Computed values

Compound	System	Theory	Remark	Result
bare anatase TiO2(001)	etch step *Ti + *OH + HCl(g) → *Ti-Cl + H2O(g) (HCl turning OH into H2O; once the site has reacted with 1 HCl), 1.28 nm² cell	r2SCAN+rVV10	the path doesn't form the gaseous product; the saddle covers only a later part of the step; the surface is metastable, as it has a lower form	ΔZPE of activation from the adsorbed state 0.04 eV; ZPE correction to the transition-state energy (vs. separated reactants) 0.06 eV
α-quartz GeO2	F_{O}–V_{O}, net charge -1 e	r2SCAN meta-GGA	such values missed their lab check	oxygen 1s initial-state chemical shift in binding energy, referenced to the perfect lattice and averaged over the 2 atoms in the lower-valued of 2 distinct sets lying 4.2 Å from the centre of the defect -0.83 eV; mean O 1s BE shift vs. defect-free bulk in the initial-state approximation (2 atoms 4.2 Å from the defect centre, higher-valued of 2 groups at this distance) -0.67 eV